According to r2SCAN, LiCrVF6 [P-31c] has a largest atomic moment of 2.59 μB, a magnetisation of 0.73 T and a lead of parallel spins over the best other order of 13 meV per magnetic atom.
At the PBE level, ScNi2Si2 [I4/mmm] shows a density of 5.18 g/cm³, an energy above competing phases of -36 meV/atom, a cohesive energy of 5.34 eV/atom and a states at Fermi level of 0.71 per eV per atom.
According to PBE, AgLa2CoO6 [P21/c] has a net magnetic moment of 0.2 μB/atom.
According to PBE, gamma-MnO(OH) [P21/c] has a density of 4.19 g/cm³, an energy above competing phases of 7 meV/atom and a cohesive energy of 4.52 eV/atom. Measurements on it find a density of 4.38 g/cm³ (manganite, single crystal, calculated from X-ray cell).
At the HSE06 level, Ni7In2Si8O26 [P1] shows a largest atomic moment of 1.72 μB, a magnetisation of 0.16 T and a lead of parallel spins over the best other order of 0.0 meV per magnetic atom.
According to r2SCAN+U, MnSeO3 [Ima2] has a net magnetic moment of 0.0 μB/atom.
At the an optimally tuned hybrid (PBE-based) level, Cs2LiAl3F12 [R-3m] shows a tuned share of exact exchange at short range of 47.8 % and a spread of the Wannier function that it's tuned on of 0.57 Å².
According to r2SCAN, BaAgSn [P63/mmc] (no spin) has a bulk modulus of 39 GPa.
According to r2SCAN+rVV10, Li4TiS4 [P42/nmc] has a net magnetic moment of 0.0 μB/atom.
At the r2SCAN level, Mn2Ni2Al [I4/mmm] shows a net magnetic moment of 0.0 μB/atom.
At the r2SCAN level, BaSr2Fe2N4 [Immm] shows a net magnetic moment of 0.0 μB/atom.
At the HSE06 level, ZrI2 [Pnma] shows a calculated least direct gap of 0.73 eV. When ZrI2 (α (β-MoTe2 type), P21/m) is measured, the band gap is 0.1 eV (approximate, electrical).
According to HSE06, Cs2CuSb [Cmcm] has a calculated band gap of 1.8 eV.
According to r2SCAN+rVV10, Li2BaSnS4 [I-42m] has a density of 3.51 g/cm³, an energy above competing phases of -35 meV/atom and a cohesive energy of 4.12 eV/atom. Experimentally, Li2BaSnS4 (I-42m) has a density of 3.52 g/cm³ (tetragonal, calculated from X-ray cell).
According to r2SCAN, Na2CuPd2O4 [Cm] (remark: the magnetic order is undecided) has a net magnetic moment of 0.1 μB/atom.
According to r2SCAN+U, Co3(PO4)2(OH)2 [P-1] has a largest atomic moment of 3.07 μB, a magnetisation of 0.07 T and a lead of parallel spins over the best other order of -26 meV per magnetic atom.
According to DD-RSH-CAM with spin-orbit coupling, CsNaCdTe2 [I-4m2] has a calculated band gap of 2.4 eV.
According to r2SCAN+rVV10, Cs2NiSe6 [C2/m] has a formation energy of -0.6 eV/atom.
At the r2SCAN level, Au3In [I4/mmm] shows a shear modulus of 17 GPa and a Young's modulus of 48 GPa.
At the HSE06 level, Li7Mg3Si2 [P-3m1] shows a volume of 17 Å³/atom.
At the HSE06 level, Be(HCO3)(OH) [P21] shows a volume of 9 Å³/atom.
According to HSE06, KNbO2 [P63/mmc] has a volume of 13 Å³/atom.
At the r2SCAN level, As3POS5 [Cm] shows a density of 2.62 g/cm³, an energy above competing phases of 44 meV/atom and a cohesive energy of 3.38 eV/atom.
According to the learned potential PET-MAD (on structures that it relaxed and DFT didn't), NaLaO2 [I41/amd] (ion: Na, by: vacancy) has a migration barrier for Na by vacancies, by a learned potential of 0.66 eV and a migration barrier for Na by vacancies in all three directions, by a learned potential of 0.66 eV.
According to r2SCAN, FeCr3S6 [R-3] has a net magnetic moment of 0.4 μB/atom.
At the PBE level, VMnCoGa [F-43m] shows a calculated band gap of 0.0 eV.
According to r2SCAN+U, BiMnTeO6 [C2] has a largest atomic moment of 3.35 μB, a magnetisation of 0.39 T and a lead of parallel spins over the best other order of 1 meV per magnetic atom.
At the r2SCAN level, orthorhombic CsPbBr3 [Pnma] shows a calculated least direct gap of 3.40 eV.
According to HSE06, hexagonal LiCdBO3 has a calculated band gap of 3.9 eV.
At the r2SCAN+rVV10 level, Nb3TeI7 [P63mc] shows a formation energy of -0.7 eV/atom.
According to r2SCAN, Ni2UO6 [P312] has a density of 7.84 g/cm³, an energy above competing phases of 53 meV/atom and a cohesive energy of 5.52 eV/atom.
At the r2SCAN level, Na3Ba2Os2O12 [Pmm2] shows a volume of 15 Å³/atom.